CuAgSc2S3Te (Cm), using the CuAgAl2S3Te cell parameters / vdW-DF / hole eff. mass (directional harmonic avg.) 0.980 m_0
BaLi4As2 (R-3m), on the lattice of BaLi4Sb2 / LDA / hole eff. mass (directional harmonic avg.) 0.285 m_0
CdGe2Br6 (C2/m), on the lattice of PbGe2Br6 / r²SCAN+rVV10 / hole eff. mass (directional harmonic avg.) 1.207 m_0 / 50th-percentile optical transition energy 5.484 eV
lead oxide Pb3O4 (Pbam) / r²SCAN+rVV10 / hole eff. mass (directional harmonic avg.) 0.448 m_0
β-cristobalite SiO2 (I-42d), +2.4% biaxial strain parallel to (100), zero out-of-plane strain / GLLB-SC / hole eff. mass (directional harmonic avg.) 2.730 m_0
Ge2Bi2S5, 2D slab, using the Ge2Bi2Se5 cell parameters / LDA / hole eff. mass (directional harmonic avg.) 0.707 m_0
FeN3O3Br (P63mc), pressurized to 2 GPa / r²SCAN+rVV10 (remark: doubtful) / hole eff. mass (directional harmonic avg.) 2.492 m_0
CaInAlSe4 (I-4), +2% biaxial strain in the (100) plane, other dimensions held / HSE06 (remark: doubtful) / hole eff. mass (directional harmonic avg.) 1.417 m_0
CuPN2 (I-42d), (100) in-plane biaxial strain of +1.6% / PBEsol (remark: doubtful) / hole eff. mass (directional harmonic avg.) 1.731 m_0
Al5Sb3Se3 (Pmm2), +1.6% axial strain in the [010] direction / r²SCAN / hole eff. mass (directional harmonic avg.) 0.286 m_0 / strain energy E_s 1.650 meV/atom / uniaxial normal stress (compression negative) 1.159 GPa
Ag4Cd2SiGeSe4Te4 (C2) / r²SCAN / hole eff. mass (directional harmonic avg.) 0.277 m_0
scheelite-type CaWO4 / r²SCAN (remark: doubtful) / hole eff. mass (directional harmonic avg.) 2.160 m_0